* Nb-Ir-Pt compound Nb3IrPt2 [P4/mmm, no. 123]: r2SCAN number of electrons in occupied 4d states per Nb atom 4.2, centroid of the occupied Nb 4d PDOS (EF = 0) -2.58 eV, number of electrons in occupied 5d states per Ir atom 7.8, centroid of the occupied Ir 5d PDOS (EF = 0) -3.31 eV, number of electrons in occupied 5d states per Pt atom 8.8, centroid of the occupied Pt 5d PDOS (EF = 0) -4.08 eV
* C7H15BrN2O [P21]: r²SCAN+rVV10 mean atoms-in-molecules (AIM) basin volume for C 8.6 Å3, mean atoms-in-molecules (AIM) basin volume for H 5.9 Å3, mean atoms-in-molecules (AIM) basin volume for O 17.0 Å3, mean atoms-in-molecules (AIM) basin volume for N 16.3 Å3, mean atoms-in-molecules (AIM) basin volume for Br 40.8 Å3
* Ca-Au-Zn compound CaAuZn [Pnma, no. 62]: r2SCAN number of electrons in occupied 5d states per Au atom 9.8, centroid of the occupied Au 5d PDOS (EF = 0) -4.93 eV, number of electrons in occupied 3d states per Zn atom 10, centroid of the occupied Zn 3d PDOS (EF = 0) -7.50 eV
* Mg5Ni9P7 [P-6]: r2SCAN number of electrons in occupied 3d states per Ni atom 8.9, centroid of the occupied Ni 3d PDOS (EF = 0) -2.45 eV, number of electrons in occupied 3p states per P atom 4.3, centroid of the occupied P 3p PDOS (EF = 0) -4.88 eV
* Sc-Ag-In compound Sc6AgIn5 [P2/m, no. 10]: r2SCAN theoretical energy gap 0.00 eV
* Ca-Ag-Au-Zn compound CaAgAuZn2 [Imm2, no. 44]: r2SCAN single-crystal elastic constant C44 17.8 GPa, single-crystal elastic constant C55 22.3 GPa, single-crystal elastic constant C66 27.1 GPa
* U-Ru-Al compound URuAl [P-62m, no. 189]: r2SCAN colour parameter L* 79, CIELAB red-green coordinate a* 1, colour coordinate b* 1, C* (CIELAB color) 1
* C16H16I2O14Zn2 [C2, no. 5]: r²SCAN+rVV10 single-crystal elastic constant C46 -2.3 GPa